Simulation summary

When a free-standing 2D crystal of HgBiSe2S is calculated with DFT (PBEsol), the hole effective mass (harmonic mean over directions) is 1.885 m_e.
We ran DFT (PBEsol) on trigonal ordered HgSe0.75Te0.25 (P3m1) and found that its bulk elastic modulus is 48 GPa.